First-principles data

crystal & symmetry & theory & result \\
\hline
monoclinic NiTa2Se4S2 & C2/m & r2SCAN+rVV10 & mean Bader charge (Ni) 0.41 e; mean Bader charge (Ta) 1.89 e; mean Bader charge (Se) -0.65 e; mean Bader charge (S) -0.80 e \\
CaScIn & Pnma & r2SCAN meta-GGA & mean Bader charge (Ca) 1.32 e; mean Bader charge (Sc) 1.29 e; mean Bader charge (In) -2.61 e \\
orthorhombic La3OS3 & Pnma & r2SCAN meta-GGA & mean Bader charge (La) 1.83 e; mean Bader charge (O) -1.36 e; mean Bader charge (S) -1.38 e \\
orthorhombic CuPdCaSr & Amm2 & r2SCAN meta-GGA & mean Bader charge (Sr) 1.27 e; mean Bader charge (Ca) 1.32 e; mean Bader charge (Pd) -1.55 e; mean Bader charge (Cu) -1.04 e \\
Ag2AuBr6 & P21/c & r2SCAN+rVV10 & mean Bader charge (Ag) 0.60 e; mean Bader charge (Au) 0.53 e; mean Bader charge (Br) -0.29 e \\
orthorhombic AlTi2Ge3 & Amm2 & r2SCAN meta-GGA & mean Bader charge (Ti) 1.22 e; mean Bader charge (Al) 1.01 e; mean Bader charge (Ge) -1.15 e \\
monoclinic NpBa2TlO6 & C2/m & r2SCAN meta-GGA & mean Bader charge (Tl) 0.76 e; mean Bader charge (Ba) 1.62 e; mean Bader charge (Np) 2.86 e; mean Bader charge (O) -1.14 e \\
BaAu4Sb4 & P42/n & r2SCAN+rVV10 & mean Bader charge (Ba) 1.37 e; mean Bader charge (Au) -0.58 e; mean Bader charge (Sb) 0.24 e \\